Calculated properties

With r2SCAN+rVV10 with HSE06 band edges, we obtain for Ccce AuSn4(010)/Pm-3m Mg3NF3(100) (remark: this method failed a lab check: a barrier's change between two metals on one substrate) a φ_Bn of 2.69 eV and a φ_Bp of 2.79 eV.
Calculations on a ScPd2Ga contact to CdZnTe2(001) with r2SCAN with HSE06 band edges (remark: this method failed its lab check) yield a φ_Bn of 0.50 eV and a φ_Bp of 0.97 eV.
With r2SCAN+rVV10 with HSE06 band edges, we obtain for P6_3/mmc PtSb(10-10)/Pnma NaMgF3(010) (remark: this method failed a lab check: a barrier's change between two metals on one substrate) a φ_Bn of 4.19 eV and a φ_Bp of 5.42 eV.
Calculations on P4/mmm MnPt(001)/I4mm BaSrTi2O6(110) [perovskite (100)] with r2SCAN+rVV10 with HSE06 band edges (remark: this method failed a lab check: a barrier's change between two metals on one substrate) yield a φ_Bn of 0.20 eV and a φ_Bp of 3.11 eV.